First-principles data

When Tl2TeI2Cl4 in I4/m is calculated with GW (G0W0 from r2SCAN), the calculated band gap E_g is 3.1 eV. We ran PBEsol+DMFT at 600 K with a fixed double counting on FeNbBr6 in P-31m (double counting: fixed, kelvin: 600) and found that its minimum of the magnetic-ion character at the VBM and at the CBM (DMFT, 0 if gapless or if the gap is set by a wide band) is 0.0 %. We ran r2SCAN on CsCo2Te2 in Cmmm and found that its net spin moment is 0.0 μ_B/atom. We ran PBEsol on YHf2SbO8 in P1 and found that its formation enthalpy is -3.0 eV/atom. We ran r2SCAN on beryllium carbonate (BeCO3) in P212121 and found that its net spin moment is 0.0 μ_B/atom. We ran r2SCAN on AmIn in P4/mmm and found that its formation enthalpy is -0.5 eV/atom. We ran r2SCAN+rVV10 on PbC6ClF in P1 and found that its bulk elastic modulus is 86 GPa. We ran PBEsol on potassium hexabromostannate(IV) (K2SnBr6) in P1 and found that its formation enthalpy is -1.1 eV/atom. Measurements on K2SnBr6 (phase not stated) find a formation enthalpy of -1.4026 eV/atom (298 K). When Na3LuSb2 in Ibam is calculated with r2SCAN, the volumetric mass density is 4.16 g/cm3, the signed distance to the hull of all other phases (positive above) is 78 meV/atom and the atomization energy per atom is 2.82 eV/atom. When LiCr2O4 in Pmc21 (transition: Curie) is calculated with r2SCAN+U fit to orders, the Curie-Weiss temperature from energy mapping is 695 K, the width of the magnon spectrum from mapping the energies of magnetic orders onto a spin model is 323 meV and the spin-wave stiffness D from energy mapping is 68 meV Å². We ran PBE on LaVON2 in Cmcm and found that its calculated minimum direct band gap is 1.42 eV. When strontium diazide (Sr(N3)2) in Fddd is calculated with HSE06, the calculated minimum direct band gap is 5.05 eV. We ran r2SCAN on BaCu2O3 in P41212 and found that its net spin moment is 0.0 μ_B/atom. When Be3HCl5 in Cc is calculated with HSE06, the calculated band gap E_g is 7.7 eV. When hexagonal Laves phase ZrV2 is calculated with r2SCAN, the formation enthalpy is 0.0 eV/atom. When ScBC3 in Pbam is calculated with PBE, the V/N is 9 A^3/atom.